First-principles data

## Ti<sub>2</sub>WP<sub>2</sub> in P4/mbm
r2SCAN results
N(E) within ~0.2 eV of E<sub>F</sub>: 0.498 states/eV per atom
Hill shear modulus: 110.8 GPa
Young's modulus E in the Hill approximation: 277.7 GPa
elastic stiffness c11: 335.4 GPa
elastic stiffness c12: 99.86 GPa
elastic stiffness c13: 131.8 GPa